unimolecular decomposition of MoO2Br2(g) to MoO2Br(g) and Br(g) by CCSD(T)//ωB97X-D3(BJ) (remark: not checked against measurements; some of this molecule's thresholds have a large triples correction) → bond dissociation energy at 0 K 3.57 eV
the gas-phase dissociation Ta(O)H2 → TaH2 + O by B2GP-PLYP-D3(BJ)//ωB97X-D3(BJ) (remark: not checked against measurements; a ground state's spin is unsure) → bond dissociation energy at 0 K 8.72 eV
gas-phase dissociation nHexNH2 → CH3CH2CH2CH2CH2CH2 + NH2, parent molecule: hexylamine by r²SCAN-D4//ωB97X-D3(BJ) (remark: not checked against measurements) → bond dissociation energy at 0 K 3.26 eV
unimolecular decomposition of RuOBr2(g) to RuBr2(g) and O(g) by PBE0-D3(BJ)//ωB97X-D3(BJ) (remark: not checked against measurements; a ground state's spin is unsure) → bond dissociation energy at 0 K 4.11 eV
the gas-phase dissociation ZrCp2Me2 → ZrCp2Me + CH3 by r²SCAN-D4//ωB97X-D3(BJ) (remark: not checked against measurements) → bond dissociation energy at 0 K 2.42 eV
gas-phase dissociation 2-C4F6 → CF3CCCF2 + F, parent molecule: hexafluoro-2-butyne by CCSD(T)//ωB97X-D3(BJ) (remark: not checked against measurements) → bond dissociation energy at 0 K 5.00 eV
gas-phase dissociation Bi(OMe) → Bi + OCH3 by r²SCAN-D4//ωB97X-D3(BJ) (remark: not checked against measurements) → bond dissociation energy at 0 K 2.09 eV
the gas-phase dissociation TiH4 → TiH3 + H by r²SCAN-D4//ωB97X-D3(BJ) (remark: not checked against measurements) → bond dissociation energy at 0 K 2.43 eV